| formula | space group | functional | remark | mixing enthalpy with respect to R32 SrGa₂B₂O₇ and R32 SrAl₂B₂O₇ [meV per atom] |
|---|---|---|---|---|
| SrAlGaB₂O₇ | R3, #146 | DFT (PBEsol) | doubtful: the cell and its end members may not have kept one structure | -1.750 |